First-principles data

Li2MgS2 in P-3m1 was studied in r²SCAN+rVV10, where its ΔEf equals -1.57 eV per atom.